* AlH2(acac) adsorbed on the Mo(110) surface, acac: acetylacetonate: RPBE//rev-vdW-DF2 (remark: the same calculation in rev-vdW-DF2 missed its lab check on binding energies; some starts fell apart, so it may be short-lived) harmonic free energy of adsorption at 10 Pa (200 °C) 0.02 eV, harmonic free energy of adsorption at 10 Pa (300 °C) 0.34 eV, harmonic free energy of adsorption at 10 Pa (400 °C) 0.65 eV